Calculated properties

Sr₃Al₂As₄ (No. 15), vacancy on the strontium sublattice, site 8f at 0.12 0.37 0.54 / DFT-HSE06 / (1-/2-) double acceptor level above the valence band: 0.08 eV / (1-/2-) double acceptor level below the conduction band: 1.69 eV
Mo3Ir (Pm-3n), (100) surface, ending in Mo over Mo2Ir and, on the other side, ending in Mo2Ir over Mo / DFT-r2SCAN / mean surface energy γ: 3.00 J m-2 / tensile surface stress averaged over both faces and all in-plane directions: 3.0 N/m
Hf3TiO8 (I-42m), O vacancy, site 8i at 0.21 0.21 0.16, in the growth that favours it most / r2SCAN with HSE06 band edges / ΔHf (EF = E_VBM + Eg/2): -0.86 eV
c-Zr₃N₄, substitutional oxygen on the nitrogen site / DD-RSH-CAM / (1+/0) donor level above the valence band: 1.44 eV / (1+/0) donor level below the conduction band: 0.00 eV
WMo (P4/nmm), (001) surface, ending in half a plane of Mo over WMo / DFT-r2SCAN / direction-averaged surface stress (tensile positive): 4.6 N/m
monoclinic ZrO2 (P21/c), C on O's site next to Nb on Zr's site / DFT-HSE06 (remark: the host may rearrange around C_O–Nb_Zr(+5); C_O–Nb_Zr(+5) may not be converged) / metastable (6+/5+) transition level above the valence band: 1.82 eV / metastable (6+/5+) transition level below the conduction band: 3.39 eV / metastable (5+/4+) transition level above the valence band: 2.43 eV / metastable (5+/4+) transition level below the conduction band: 2.78 eV
Nb3Si (I-4), (110) surface, ending in Nb over Nb and Nb / DFT-r2SCAN / surface energy σ: 2.29 J m-2
NaInSnS₄ (No. 82), indium on the sodium site / r2SCAN+rVV10 with HSE06 band edges (remark: further charges may be stable) / number of unpaired electrons in the +2 charge state: 0.00 / number of unpaired electrons in the +1 charge state: 1 / number of unpaired electrons in the 0 charge state: 0.00
Fe₀.₂₅Mn₀.₇₅Si (No. 198), randomly mixed alloy / DFT-r2SCAN / average volume per atom: 11.6 A^3/atom
AgBi₃O₆ (No. 10), (100) surface plane, a half layer of O termination above Bi / DFT-r2SCAN / surface energy σ: 0.51 J m-2
C15 ScNi₂, (110) surface plane, a half layer of Ni termination above ScNi / DFT-r2SCAN / direction-averaged surface stress (tensile positive): 1.1 N/m
CoRu7 (P-6m2), (10-11) surface, ending in 2 Ru over CoRu / DFT-r2SCAN / work function φ: 4.57 eV
kieserite (MgSO₄·H₂O), substitutional carbon on the oxygen site, site 8f at 0.03 0.3 0.1 / DFT-HSE06 / (2+/1+) double donor level above the valence band: 1.82 eV / (2+/1+) double donor level below the conduction band: 5.85 eV / (1+/0) donor level above the valence band: 2.83 eV / (1+/0) donor level below the conduction band: 4.84 eV / (0/1-) acceptor level above the valence band: 3.85 eV / (0/1-) acceptor level below the conduction band: 3.82 eV
MgCuAs (P4/nmm), (001) surface, ending in Mg over As / DFT-r2SCAN / direction-averaged surface stress (tensile positive): 1.6 N/m
NiFeSe4 (C2/m) / r2SCAN+rVV10 / monolayer thickness excluding van der Waals radii: 2.68 Å / bulk interlayer spacing: 5.22 Å / d_min (interlayer, atom to atom): 3.34 Å
Si2N2O (Cmc21), vacancy of N next to a vacancy of Si / DFT-HSE06 (remark: v_N–v_Si(-1) can rearrange into a lower defect; v_N–v_Si can rearrange into a lower defect) / net spin magnetic moment ms at defect charge -1: 0 Bohr magnetons
V₁.₅Cr₁.₅S₄ (No. 12), randomly mixed alloy / DFT-HSE06 / theoretical VBM–CBM gap: 0.82 eV
Y₆P₅Se (No. 12), (131) surface plane, Y₆P₅Se termination above Y₆P₅Se / DFT-r2SCAN / change in distance of the outermost Y atoms from the slab midplane on relaxation: -0.12 Å / change in distance of the outermost P atoms from the slab midplane on relaxation: 0.05 Å / change in distance of the outermost Se atoms from the slab midplane on relaxation: 0.15 Å
AgCd₂AlTe₄ (No. 121), vacancy on the aluminum sublattice / r2SCAN+rVV10 with HSE06 band edges / number of unpaired electrons in the +2 charge state: 1 / number of unpaired electrons in the +1 charge state: 0.00 / number of unpaired electrons in the 0 charge state: 1 / number of unpaired electrons in the -1 charge state: 2 / number of unpaired electrons in the -2 charge state: 1 / number of unpaired electrons in the -3 charge state: 0.00
Ag2GaBSe4 (I-4), Se vacancy / r2SCAN with HSE06 band edges / number of unpaired electrons in the +2 charge state: 0.00 / number of unpaired electrons in the 0 charge state: 0.00 / number of unpaired electrons in the -1 charge state: 1 / number of unpaired electrons in the -2 charge state: 0.00
BaY4Si5O17 (P21/m), Ba vacancy, in the growth that favours it most / r2SCAN with HSE06 band edges / ΔHf (EF = E_VBM + Eg/2): 0.31 eV
CaCrP₂O₇ (No. 2), (101) surface plane, a half layer of O termination above Cr / r2SCAN+U / magnetization integrated within the sphere around each topmost Cr atom: 3.13 Bohr magnetons
ordered Cd₀.₅Zn₀.₅Te₀.₅Se₀.₅ (No. 9), (201̄) surface plane, CdSe termination above ZnTe, from the bulk band edges / DFT-HSE06 / ionisation energy: 5.89 eV
2H-CuScO₂ (No. 194), vacancy on the oxygen sublattice, in the growth that favours it most / r2SCAN with HSE06 band edges (remark: further charges may be stable) / defect formation energy of the +2 charge state for EF at the valence band edge: 2.19 eV / defect formation energy of the +1 charge state for EF at the valence band edge: 2.89 eV / defect formation energy of the 0 charge state for EF at the valence band edge: 4.04 eV